First-principles data

Within r²SCAN, interstitial O at the coincidence interface of tetragonal MoSi2(110) with TiN(001) (Γ = 1/1.06 atoms/nm², 6:12 interface supercell, twisted by 1.7°, TiN lattice strained 2.7% and -3.8%) (remark: not checked against measurements; an idealized interface, with no sites tried inside the TiN) is found to have a free-surface segregation energy (interstitial, bulk MoSi$_{2}$ reference, solute on the MoSi$_{2}$ fracture face, negative = binding) of -4.73 eV.

interstitial O at the tetragonal MoSi$_{2}$(110)/Si-terminated 3C-SiC(111) coincidence interface (Γ = 1/0.71 atoms/nm², 4:9 interface supercell, twisted by 0.1°, SiC lattice strained -2% and -2.3%) was studied in r²SCAN (remark: not checked against measurements; an idealized interface, with no sites tried inside the SiC), where its free-surface segregation energy (interstitial, bulk MoSi$_{2}$ reference, solute on the MoSi$_{2}$ fracture face, negative = binding) equals -4.78 eV.